Simulation summary

SiO2 [C2], neutral Si vacancy (site 1 of 3), 24-atom cell by DFT-PBEsol (remark: doubtful) → maximum atom-resolved spin moment 0.813 μ_B
WC-type tungsten mononitride, carbon atom occupying a nitrogen lattice site, on 1 of 18 sublattice sites by DFT-PBEsol → unit-cell parameter a 2.853 Å, length of lattice vector c 2.869 Å, average bond length at the dopant site (6 nearest neighbors) 2.174 Å, relative change in mean atomic volume 0.106 %
SnGeSi [P-3m1], gallium atom occupying a silicon lattice site, on 1 of 8 sublattice sites by PET-OMAD-S (machine-learned potential) → substitutional energy -0.21 eV
Ti2CaPbO6 [I-42m] by MACE-MPA-0 (machine-learned potential) → frequency of the highest optical mode at Γ in the computed cell 777.0 cm⁻¹
Ag3Al [Pm-3m] by PBE+D3(BJ)+SOC → D(E) averaged from about 0.4 eV below to about 0.4 eV above E_F 0.303 states/eV per atom
(0001) TiGe surface [P63/mmc], 15.2 Å thick by DFT-PBE → work function Φ 4.57 eV
FeMnIn2O6 [P-6m2] by DFT-PBE (remark: not the ground state) → unit-cell parameter a 3.389 Å, length of lattice vector c 12.18 Å
ordered InP0.25As0.75 [Amm2] by SevenNet-l3i5 (machine-learned potential) → K_0 50 GPa